Within HSEsol, PbCu<sub>16</sub>Be<sub>7</sub>Ge<sub>8</sub>Te<sub>32</sub> (P1, triclinic) is found to have a D<sub>calc</sub> of 6.04 g/cm3.
Ca7NdAl4Ta4O24 (P1) was studied in r2SCAN+U, where its D<sub>calc</sub> equals 6.09 g/cm3 and its energy above the lowest-energy combination of other phases equals 33 meV per atom.
Within r2SCAN meta-GGA, NdMoN<sub>3</sub> (R-3c, rhombohedral) is found to have a D<sub>calc</sub> of 7.59 g/cm3 and an electronic density of states at the Fermi level N(E<sub>F</sub>) of 0.186 per eV per atom.
CsCl-type TiTc was studied in r2SCAN meta-GGA, where its D<sub>calc</sub> equals 8.20 g/cm3, its cohesive energy E<sub>c</sub> equals 6.00 eV/atom and its electronic density of states at the Fermi level N(E<sub>F</sub>) equals 0.791 per eV per atom.
ordered In<sub>0.25</sub>Ga<sub>0.75</sub>Te (I422, tetragonal) was studied in DFT (PBEsol), where its D<sub>calc</sub> equals 6.33 g/cm3, its energy above the lowest-energy combination of other phases equals 77 meV per atom and its electronic density of states at the Fermi level N(E<sub>F</sub>) equals 0.08 per eV per atom.
Within r2SCAN+rVV10, β-molybdenum digermanide is found to have a D<sub>calc</sub> of 8.95 g/cm3, an energy above the lowest-energy combination of other phases of 38 meV per atom, a cohesive energy E<sub>c</sub> of 4.85 eV/atom and an electronic density of states at the Fermi level N(E<sub>F</sub>) of 0.11 per eV per atom. Measurements on MoGe2 (I4/mmm) find a density of 8.91 g/cm³ (β, MoSi2 type, calculated from X-ray cell).
Ti<sub>2</sub>TaO<sub>6</sub> (P4<sub>2</sub>/mnm, tetragonal) was studied in r2SCAN meta-GGA, where its D<sub>calc</sub> equals 6.26 g/cm3, its energy above the lowest-energy combination of other phases equals -5 meV per atom, its cohesive energy E<sub>c</sub> equals 7.03 eV/atom and its electronic density of states at the Fermi level N(E<sub>F</sub>) equals 0.17 per eV per atom.
ordered NiGe<sub>0.5</sub>Si<sub>0.5</sub> (P2<sub>1</sub>/m, monoclinic) was studied in r2SCAN meta-GGA, where its D<sub>calc</sub> equals 7.18 g/cm3, its energy above the lowest-energy combination of other phases equals 30 meV per atom, its cohesive energy E<sub>c</sub> equals 4.81 eV/atom and its electronic density of states at the Fermi level N(E<sub>F</sub>) equals 0.28 per eV per atom.
Within r2SCAN+rVV10, Nd<sub>2</sub>CoNiSi<sub>2</sub> (P-4m2, tetragonal) is found to have a D<sub>calc</sub> of 6.77 g/cm3, an energy above the lowest-energy combination of other phases of -9 meV per atom and an electronic density of states at the Fermi level N(E<sub>F</sub>) of 0.34 per eV per atom.
SnGeClF<sub>3</sub> (P2<sub>1</sub>3, cubic) was studied in r2SCAN+rVV10, where its D<sub>calc</sub> equals 4.37 g/cm3, its energy above the lowest-energy combination of other phases equals 25 meV per atom and its cohesive energy E<sub>c</sub> equals 3.95 eV/atom.
Within r2SCANh, LiYMg<sub>7</sub>Zn<sub>15</sub>N<sub>16</sub> (P3m1, trigonal) is found to have a D<sub>calc</sub> of 5.58 g/cm3.
Within r2SCAN+rVV10, Cd<sub>3</sub>(SH)S<sub>2</sub>Cl (Pmn2<sub>1</sub>, orthorhombic) is found to have a D<sub>calc</sub> of 4.14 g/cm3, an energy above the lowest-energy combination of other phases of 86 meV per atom and a cohesive energy E<sub>c</sub> of 2.81 eV/atom.
silver molybdate (Ag<sub>2</sub>MoO<sub>4</sub>) (Fddd, orthorhombic) was studied in r2SCAN+rVV10, where its D<sub>calc</sub> equals 6.00 g/cm3, its energy above the lowest-energy combination of other phases equals 26 meV per atom and its cohesive energy E<sub>c</sub> equals 4.69 eV/atom. Experimentally, Ag2MoO4 (Fd-3m) has a density of 6.18 g/cm³.
SrPb<sub>2</sub>Ir<sub>3</sub>O<sub>11</sub> (Pn-3, cubic) was studied in r2SCAN meta-GGA, where its D<sub>calc</sub> equals 9.55 g/cm3, its energy above the lowest-energy combination of other phases equals 63 meV per atom, its cohesive energy E<sub>c</sub> equals 4.76 eV/atom and its electronic density of states at the Fermi level N(E<sub>F</sub>) equals 0.43 per eV per atom.
Within r2SCAN+rVV10, Bi14GeTcAs8S12 (P3m1) is found to have a D<sub>calc</sub> of 7.31 g/cm3, an energy above the lowest-energy combination of other phases of 112 meV per atom and a cohesive energy E<sub>c</sub> of 3.18 eV/atom.
Sc4In2N3 (P-3m1) was studied in r2SCAN meta-GGA, where its D<sub>calc</sub> equals 5.46 g/cm3, its energy above the lowest-energy combination of other phases equals 60 meV per atom, its cohesive energy E<sub>c</sub> equals 5.46 eV/atom and its electronic density of states at the Fermi level N(E<sub>F</sub>) equals 0.39 per eV per atom.
Within r2SCAN meta-GGA, Be13C5N2 (C2) is found to have a D<sub>calc</sub> of 2.51 g/cm3, an energy above the lowest-energy combination of other phases of 30 meV per atom and a cohesive energy E<sub>c</sub> of 5.33 eV/atom.
Within r2SCAN meta-GGA, Li<sub>2</sub>Ni<sub>2</sub>Ga<sub>3</sub> (R3m, rhombohedral) is found to have a D<sub>calc</sub> of 6.45 g/cm3, an energy above the lowest-energy combination of other phases of 109 meV per atom, a cohesive energy E<sub>c</sub> of 3.28 eV/atom and an electronic density of states at the Fermi level N(E<sub>F</sub>) of 0.31 per eV per atom.
Within r2SCAN meta-GGA, CuMnS2 (R3m) is found to have a D<sub>calc</sub> of 4.45 g/cm3, an energy above the lowest-energy combination of other phases of 30 meV per atom, a cohesive energy E<sub>c</sub> of 3.94 eV/atom and an electronic density of states at the Fermi level N(E<sub>F</sub>) of 0.49 per eV per atom.
Within DFT (PBEsol), NiPt<sub>3</sub>Si<sub>4</sub> (P2<sub>1</sub>/m, monoclinic) is found to have a D<sub>calc</sub> of 11.09 g/cm3, an energy above the lowest-energy combination of other phases of 4 meV per atom and an electronic density of states at the Fermi level N(E<sub>F</sub>) of 0.26 per eV per atom.
Within r2SCAN meta-GGA, Mn<sub>3</sub>FeTa<sub>2</sub>N<sub>6</sub> (P2<sub>1</sub>, monoclinic) is found to have a D<sub>calc</sub> of 7.24 g/cm3, an energy above the lowest-energy combination of other phases of 69 meV per atom and a cohesive energy E<sub>c</sub> of 5.69 eV/atom.
Within r2SCAN meta-GGA, CaPd<sub>2</sub>Ga<sub>2</sub> (Fddd, orthorhombic) is found to have a D<sub>calc</sub> of 6.61 g/cm3, an energy above the lowest-energy combination of other phases of 40 meV per atom, a cohesive energy E<sub>c</sub> of 3.93 eV/atom and an electronic density of states at the Fermi level N(E<sub>F</sub>) of 0.35 per eV per atom.
ordered Ta<sub>1.5</sub>Nb<sub>0.5</sub>Ni (Cmmm, orthorhombic) was studied in r2SCAN meta-GGA, where its D<sub>calc</sub> equals 13.46 g/cm3, its energy above the lowest-energy combination of other phases equals 0 meV per atom, its cohesive energy E<sub>c</sub> equals 6.83 eV/atom and its electronic density of states at the Fermi level N(E<sub>F</sub>) equals 0.92 per eV per atom.
Mg<sub>2</sub>HgZnTe<sub>4</sub> (I-42m, tetragonal) was studied in r2SCAN+rVV10, where its D<sub>calc</sub> equals 5.27 g/cm3, its energy above the lowest-energy combination of other phases equals 14 meV per atom and its cohesive energy E<sub>c</sub> equals 2.67 eV/atom.